formula  system  theory  remark  result
t-Hf0.75Zr0.25O2:Ba (P42/nmc) with 3.12% Ba on the cation sublattice and 1.56% charge-compensating V_O on the O sublattice  0 GPa, Hf23Zr8BaO63 quasirandom supercell, single configuration  LDA  not checked against measurements; the tetragonal cell is distorted, and is tetragonal only on average  orientationally averaged ε_∞ 5.27
Si + Zn system (two neutral atoms in free space)  lowest electronic state found, relative to the separated-atom limit  scalar-relativistic r²SCAN  not checked against measurements  interaction potential at an internuclear distance of 1.8 Å 0.856 eV; interaction potential at an internuclear distance of 2 Å -0.557 eV; interaction potential at an internuclear distance of 2.2 Å -1.032 eV
polar orthorhombic (Pca21) Hf0.5Zr0.5O2 with Sc on 6.25% of the cation sites and compensating vacancies on 1.56% of the O sites  stress-free, one quasi-random Hf15Zr15Sc2O63 cell, lowest unconstrained path found for polarization reversal in 32 formula units  GGA-PBEsol  not checked against measurements; its saddle is one of uniform reversal  energy barrier for polarization reversal 42.0 meV per formula unit
substitutional Cr on the Se site in freestanding 2H-WSe2 monolayer  -  rev-vdW-DF2  such values missed their lab check  E(+1/0) - E_VBM 0.05 eV; E_CBM - E(+1/0) 1.55 eV; ε(+1/0) − E_vac -5.26 eV; E(0/-1) - E_VBM 1.03 eV; E_CBM - E(0/-1) 0.56 eV; ε(0/-1) − E_vac -4.28 eV
amorphous indium zinc oxide with an atomic In:Zn ratio of 1:1  In atom (neighbours O at 2.09, 2.11, 2.11, 2.19 and 2.19 Å; nearest metal Zn at 3.00 Å; 2.99 Å from the defect) at interstitial H (charge 0; as H on metal; nearest metals Zn at 1.7 Å, Zn at 1.8 Å, In at 3.0 Å, In at 3.1 Å and Zn at 3.2 Å)  LAK on r²SCAN geometries  a learned potential made the glass; the structure isn't a minimum in HSE06; this form is never the stable one in HSE06  integrated s spin density within the atom's PAW sphere -0.002 electrons; spin-up minus spin-down p occupancy of the atom's PAW sphere -0.003 electrons; d-projected spin population within the atomic PAW sphere 0.000 electrons
polar orthorhombic (Pca21) ZrO2 with Y on 6.25% of the cation sites and compensating vacancies on 1.56% of the O sites  film orientation (001), biaxial strain +2%, one Zr30Y2O63 SQS, switching path: uniform, via Pbcm, oxygen through the cation planes  r²SCAN+rVV10  not checked against measurements  energy barrier for polarization reversal 140.0 meV per formula unit; total energy change on polarization reversal with the dopant configuration frozen 3.1 meV per formula unit; ferroelectric polarization P_s along c, half of the total reversal 2P_s 69.3 μC/cm²
pristine AlN(10-10)  C atom (in C4H12NSi; bonded to 3 H and Si; one of 2 alike) of reacted SiMe2(NMe2)2 (split into C4H12NSi (on Al and N) and C2H6N (on Al)), θ = 1.08 nm⁻²  r²SCAN on r²SCAN+rVV10 geometries  other products may be lower  ground-state QTAIM charge of C -0.79 e; atoms-in-molecules (AIM) charge on C with the core vacancy present and its charge counted -1.42 e; extra electrons in the adsorbate's Bader volumes with the core hole relative to the ground state (overestimate of charge transfer) 0.16
gas-phase dissociation Si(NMe2)(OH)⁺ → Si(NMe2)⁺ + OH  -  ωB97M-V//ωB97X-D3(BJ)  not checked against measurements  energy of dissociation at 0 K 3.12 eV
bare Si0.75Ge0.25(001)-2×1 surface, epitaxially strained to silicon (−1.0%)  reaction AsH3(g) → AsH2* + H* (dissociative adsorption) at the two atoms of one dimer (bare Ge and bare Ge), 2.36 nm² slab cell  RPBE//r²SCAN+rVV10  not checked against measurements; one random arrangement of the alloy; the adsorbed state is at another site  adsorption energy before reaction (negative if bound) -0.36 eV
the reaction Si(CH3)2(OC(CF3)(CHC(CF3)(O)))* → Si(CH3)(OC(CF3)(CHC(CF3)(O)))* + CH3* on Ru(0001)  -  RPBE//rev-vdW-DF2  -  barrier height from the adsorbed reactant to the transition state 0.30 eV
amorphous Al2O3 with 7.2×10¹⁴ OH/cm²  reaction O-H* + SiMe2(C2H4CF3)(NMe2) → O-SiMe2(C2H4CF3)* + HNMe2 (SiMe2(C2H4CF3)(NMe2) = (dimethylamino)dimethyl(3,3,3-trifluoropropyl)silane), lateral cell area: 1.11 nm²  HSE06-D3(BJ)//r²SCAN+rVV10  not checked against measurements; one patch of a glass that a learned potential made; the gaseous product is hardly bound there; the slab has a lower form  reaction energy from the separated reactants to the adsorbed products -0.56 eV
silicon-rich hydrogenated amorphous silicon nitride (SiN:H) with 13% H (modelled as Si52N56H16)  reaction Si-N + HF → Si-F + H-N of one molecule with one Si-N bond, at one 1.79 Å bond picked for a low product, with the attacked Si bonded to 3 N and 1 Si, and the leaving N to 3 Si at angles of 111° and 128° to the bond, with the molecule beside it, before it reacts  r²SCAN+rVV10  the glass is a bond-switching model  distance between the attacked Si and the leaving N 1.84 Å; d(Si–F) between the attacked atom and the F from the molecule 2.96 Å; internuclear distance r from the transferred H to the F of the attacking molecule 0.98 Å; interatomic distance between the departing N and the migrating H 1.62 Å